Simulation summary

cubic Y2O3 (space group Ia-3), Si on Y's site next to a vacancy of O, charge +3, on the Y site with 6 O at 2.25 to 2.33 Å by DFT (r2SCAN) => Bader effective charge of an individual O atom at a distance of 3.3 Å from the defect center -1.48 e, Bader effective charge of an individual O atom at a distance of 3.4 Å from the defect center -1.42 e, average partial charge from Bader analysis of 2 oxygen atoms 3.7 Å away from the defect center -1.46 e, Bader effective charge of an individual O atom at a distance of 4.0 Å from the defect center -1.46 e, Bader effective charge of an individual O atom at a distance of 4.3 Å from the defect center -1.46 e, Bader effective charge of an individual O atom at a distance of 4.5 Å from the defect center -1.45 e
rutile tin dioxide (space group P4₂/mnm), complex of a Zn dopant on a Sn site and a Zn dopant on a Sn site (Zn_Sn–Zn_Sn), charge -3, spin 1/2, about Cs symmetry, nucleus: Sn with 6 O at 2.02 to 2.09 Å, 4.84 Å from the atom with the most spin, mean of 2 alike by DD-PBE0 on HSE06 geometries => atomic spin population (Voronoi partitioning) 0.000 electrons
dimer-reconstructed Si(100)-(2×1) surface with each dimer atom capped by one I, etch step (*Si)2(*SiI)SiI → the surface without it + SiI2(g) (SiI2 leaving, with its neighbour's I), 1.18 nm² surface cell by r2SCAN+rVV10 (remark: this method missed its lab check on desorption; a ligand bridges two atoms, which the equation doesn't show; for the first to leave a perfect terrace; includes the strain of a crowded layer) => overall reaction energy to the desorbed products 5.13 eV
monoclinic zirconia, Mn dopant on a Zr site (Mn_Zr), charge +2, spin 1/2, about C1 symmetry, nucleus: O with 1 Mn at 2.00 Å and 3 Zr at 2.21 to 2.64 Å, 2.0 Å from the atom with the most spin by hybrid DFT (HSE06) (remark: the ground state is unsure; may be spin-contaminated) => smallest-magnitude principal value of the ¹⁷O hyperfine tensor -6.75 MHz, intermediate-magnitude principal value of the ¹⁷O hyperfine tensor 18.7 MHz, principal component of A(¹⁷O) with the largest absolute value 34.0 MHz, core contribution to the ¹⁷O Fermi contact term -12.2 MHz